DFT results

When a neutral Pt vacancy (site 2 of 4) in YPt9Ga2 in P4/mmm (24-atom cell, from the pure elements) is calculated with PET-OMAD-S (machine-learned potential), the defect formation energy is 1.13 eV.
When a neutral In-on-Al antisite (site 3 of 5) in InAl5P3As3 in P3m1 (36-atom cell, from the pure elements) is calculated with BEEF-vdW (remark: doubtful: it includes the strain energy of another functional's geometry), the defect formation energy is 1.38 eV.